Sr2HfRuO6 in I4/m, (100) surface, 8.5 Å film
functional: SevenNet-l3i5 (machine-learned potential)
surface formation energy: 1.10 J/m²

TaP in I4_1md, (110) slab, 3.5 Å thick film
functional: PET-OMAD-S (machine-learned potential)
surface formation energy: 2.49 J/m²